compound; system; theory; remark; shortest bond length Ru-Al [Å]; longest bond length Ru-Al [Å]; shortest bond length Ru-Ru [Å]; longest bond length Ru-Ru [Å]; bond length Ru-Si (to the adsorbate) [Å]
bare RuAl(110); "surface Ru atom (bonded to 6 Al and 4 Ru, and to Si of the adsorbate; level with the adsorbate-free surface's top heavy atom) beside reacted SiF4 (split into F3Si (on Ru) and F (on Al and Ru)), coverage 1.00 per nm²"; r²SCAN+rVV10; other products may be lower; 2.50; 2.64; 2.83; 3.07; 2.33